First-principles data

Formula  Space group  Case  Theory  Remark  Result  experiment
Fe6PtPdNi2  P4mm, no. 99  -  PBEsol+DMFT  -  largest paramagnetic-state d-shell local moment at long times 2.656 μ_B; largest equal-time local magnetic moment of any d shell 2.840 μ_B  -
tetragonal Fe2B  I4/mcm  -  DFT (r2SCAN)  -  net magnetic moment μ 1.54 μ_B/atom  saturation moment per atom 1.27 μB (extrapolated to 0 K)
TiTaC2  I41/amd, no. 141  N_C center, 1 in every 16 substituted  DFT (r2SCAN)  doubtful  substitution energy -1.40 eV  -
Mo3GaB3  Imm2, no. 44  -  SevenNet-0 (machine-learned potential)  -  atomic volume 11.6 Å^3/atom  -
Ni5Ge  Cmme, no. 67  -  DFT (PBEsol)  -  density of states within about 0.4 eV of the Fermi energy 1.366 states/eV per atom; spin polarization near the Fermi level -12.99 %; Hill-averaged shear modulus G_H 77.58 GPa; VRH-averaged elastic modulus E 208.5 GPa; maximum atom-resolved spin moment 0.199 μ_B; ν_VRH 0.344  -
orthorhombic copper zinc silicon selenide  -  Ge_Cu center, 1 in every 8 substituted  DFT (r2SCAN)  doubtful: the cells may differ in a second way, such as a distortion that only some of them made, so their differences needn't come from the stated change  average bond length at the dopant site (4 nearest neighbors) 2.661 angstrom  -
GaAlB2P4 (010)  Cm, no. 8  d_slab = 7.0 Å  optB88-vdW  doubtful: it includes the strain energy of another functional's geometry  specific surface energy 1.04 J m⁻²  -
CaSn2S5  P-1  -  OFR2  -  calculated band gap 0.99 eV  -
IrPtSi4  Fddd  Sb substituting for Si, 1 in 16  BLYP  -  density of states within about 0.4 eV of the Fermi energy 0.210 states/eV per atom  -
TiIrGe  P-62m, no. 189  -  DFT (r2SCAN)  -  a-axis lattice constant 6.408 angstrom; c-axis lattice parameter 3.863 angstrom; ρ_calc 11.34 g/cm³; avg. NN distance r_NN 2.542 angstrom; mean bond length at the Ge site for 9-fold coordination 2.612 angstrom  -
Co5Pd2  C2/m, no. 12  -  DFT (PBEsol)  without LO-TO splitting  top zone-centre optical mode 278 cm-1  -
Sc4Ag2ZnGa (11-20)  R-3m, no. 166  d_slab = 7.1 Å  DFT (PBEsol)  -  work function Φ 3.91 eV  -
Zn3S2Te  P3m1  I substituting for S (site 1 of 2), 12.5% I  hybrid DFT (HSE06)  -  calculated largest gap near E_F 0.984 eV; calculated energy gap between occupied and unoccupied states 0.000 eV  -
Co4Cu (10-11)  R-3m, no. 166  d_slab = 8.5 Å  MS-B86bl  -  density of states within about 0.2 eV of the Fermi energy 0.677 states/eV per atom; spin polarization near the Fermi level -55.79 %; maximum atom-resolved spin moment 1.977 μ_B  -
HfPdNiAl (11-20)  P-6m2, no. 187  d_slab = 6.2 Å  hybrid DFT (HSE06)  doubtful: it includes the strain energy of another functional's geometry  specific surface energy 2.04 J m⁻²  -
HfNi6Ge6 (10-11)  P6/mmm, no. 191  d_slab = 7.6 Å  BEEF-vdW  -  density of states within about 0.2 eV of the Fermi energy 0.776 states/eV per atom  -